DFT results

When VHf3S4Te4 [P3m1] (+1.2% shear strain between [11-20] and [0001]) is calculated with mBEEF (remark: doubtful: the cells may differ in a second way, such as a distortion that only some of them made, so their differences needn't come from the stated change), the D(E) averaged from about 0.4 eV below to about 0.4 eV above E_F is 0.294 states/eV per atom, the spin polarisation of the electronic states near the Fermi level is 28.94 % and the maximum local spin moment is 1.727 μB. We ran r²SCAN+rVV10 on C10H14FeN4O12 [P-1] (pressure: 2 GPa) and found that its volumetric mass density is 2.203 g cm⁻³, its average distance from each atom to its closest neighbor is 1.138 angstrom and its dilatation ΔV/V is -6.635 %. When BaCeCo2O6 [P4/mmm] is calculated with optB86b-vdW+SOC (remark: doubtful), the maximum local spin moment is 0.802 μB. When As4GeS8 [F-43m] (pressure: 4.5 GPa) is calculated with HSE06, the calculated direct band gap is 2.083 eV and the median energy of optical excitations is 4.415 eV. When InGa2Al2P5 [C2221] is calculated with TM, the hole effective mass m_h* harmonically averaged over directions is 0.320 m_e. When Hf5Al [P-62m] is calculated with OFR2, the average volume per atom is 20.7 Å³/atom. We ran PBEsol on Pb2Zn2SeTe3 [P-4m2] and found that its average volume per atom is 33.7 Å³/atom. We ran vdW-DF on In4GaScN6 [Pmm2] and found that its average electron effective mass is 0.14 m_e.